tetragonal Pt$_{4}$Zn (I4/m) was studied in r²SCAN, where its net moment equals 0.00 μB/atom.